DFT results

| formula | case | functional | remark | removal energy (at the easiest site found, with any ligands taken from the surface) [eV] |
|---|---|---|---|---|
| silicon (100)-(2×1) whose dimers each hold one OH and one hydrogen, all OH on the same side of the row, after 3.4 OH per nm² are replaced by fluorine | removal of one surface atom as SiF4(g), 1.18 nm² cell | HSE06//r2SCAN+rVV10 | not checked against measurements; an upper bound | 4.97 |
| hydroxylated monoclinic HfO$_{2}$ ($\bar{1}$11) slab, 2.3 terminal OH and 2.3 bridging OH per nm², 3.1 OH per nm² replaced by F | removal of one surface atom as HfF4(g), 1.31 nm² cell | r2SCAN+rVV10 | not checked against measurements; an upper bound | 7.19 |
| a-SiO$_{2}$ with surface OH (rearranged structure) after OH → Cl exchange at 4.1 sites/nm² | removal of one surface atom as SiCl4(g), 1.45 nm² cell | rev-vdW-DF2//r2SCAN+rVV10 | not checked against measurements; a rebuilt layer, which a real surface needn't reach; an upper bound; one patch of a glass that a learned potential made | 8.21 |
| Cu(111) + 9.1 H/nm² (adsorbed on the bare surface) | removal of one surface atom as Cu(g), 0.66 nm² cell | RPBE//r2SCAN+rVV10 | not checked against measurements; an upper bound | 3.81 |
| Cl-passivated Si$_{0.5}$Ge$_{0.5}$(100)-2×1 (1 Cl/dimer atom) at an added O coverage of 13.1 atoms nm⁻² | removal of one surface atom as SiCl2(g), 1.23 nm² cell | rev-vdW-DF2//r2SCAN+rVV10 | not checked against measurements; a rebuilt layer, which a real surface needn't reach; an upper bound; one random arrangement of the alloy | 3.96 |
| Al(100) + 6.3 Cl/nm² (adsorbed on the bare surface) | removal of one surface atom as AlCl2(g), 1.27 nm² cell | RPBE//r2SCAN+rVV10 | not checked against measurements; a rebuilt layer, which a real surface needn't reach; an upper bound | 1.83 |
| germanium (100) surface, initially bare with p(2×2) buckled dimers, with 4.7 × 10¹⁴ H atoms/cm² adsorbed | removal of one surface atom as GeH(g), 1.28 nm² cell | rev-vdW-DF2//r2SCAN+rVV10 | not checked against measurements; an upper bound | 5.04 |
| InP (110) surface, bare before adsorption, with 2.7 × 10¹⁴ H atoms/cm² adsorbed | removal of one surface atom as InH3(g), 1.47 nm² cell | rev-vdW-DF2//r2SCAN+rVV10 | not checked against measurements; an upper bound | 3.23 |
| fluorinated ZnO(10$\bar{1}$0) (wurtzite, rearranged, with F) + 4.5 adsorbed HF per nm² | removal of one surface atom as ZnF2(g), 1.34 nm² cell | r2SCAN+rVV10 | not checked against measurements; a rebuilt layer, which a real surface needn't reach; an upper bound | 3.11 |